Al2 Mg2 Ni2 O9 in P-3c1
functional: r2SCAN
density: 4.50 g/cm³
energy above competing phases: 89 meV/atom
cohesive energy: 5.23 eV/atom

Al1 Be4 Pd1 in F-43m
functional: r2SCAN
density: 4.75 g/cm³
energy above competing phases: -44 meV/atom
cohesive energy: 4.19 eV/atom
states at Fermi level: 0.17 per eV per atom

In4 Pd1 Pt3 in R3
functional: r2SCAN+rVV10
density: 13.51 g/cm³
energy above competing phases: 41 meV/atom
cohesive energy: 4.73 eV/atom
states at Fermi level: 0.271 per eV per atom

hexagonal YSF
functional: r2SCAN
density: 3.92 g/cm³
energy above competing phases: 38 meV/atom
cohesive energy: 5.95 eV/atom
expt.: density = 3.93 g/cm³ (hexagonal β, 293 K, directly measured, not X-ray, direct density measurement)

Ag2 P1 Se3 in C2/m
functional: r2SCAN
density: 5.50 g/cm³
energy above competing phases: 51 meV/atom
cohesive energy: 2.91 eV/atom

B1 Co4 Y1 in P6/mmm
functional: r2SCAN
density: 7.54 g/cm³
energy above competing phases: 57 meV/atom
cohesive energy: 5.08 eV/atom
states at Fermi level: 0.57 per eV per atom

Fe2 O5 Ta1 in P-1
functional: r2SCAN+U
density: 6.82 g/cm³
energy above competing phases: 51 meV/atom

Cu1 Ge2 P3 in Cc
functional: r2SCAN
density: 4.37 g/cm³
energy above competing phases: -37 meV/atom
cohesive energy: 3.78 eV/atom
expt.: Cu1 Ge2 P3 (phase not stated): density = 4.318 g/cm³